DFT results

With optB86b-vdW, we obtain for a bilayer of α-In2Se3-type Al2Se3 (fourfold side down) on α-In2Se3-type Al2Se3 (fourfold side up) midway between AcBbA BcCaB and AcBbA CaAbC stacking (stacking notation starts at the bottom, capitals mark anions) (remark: not checked against measurements; sensitive to the choice of valence shells) a relative stacking energy ΔE (reference: AcBbA BcCaB) of 14.12 meV per unit cell and a van der Waals gap (distance between facing atomic planes) of 3.398 Å.
Calculations on a bilayer of α-In2Se3-type In2S3 (fourfold side down) on α-In2Se3-type In2S3 (fourfold side up) in AcBbA AbBcA stacking (εxx = εyy = +2%, atomic planes listed from the bottom, A/B/C for anions and a/b/c for cations) with DFT-LDA (remark: not checked against measurements; a layer's own planes slip at some shifts, so it may keep its form only by symmetry) yield a relative stacking energy ΔE (reference: AcBbA BcCaB) of 89.99 meV per unit cell and a van der Waals gap (distance between facing atomic planes) of 3.693 Å.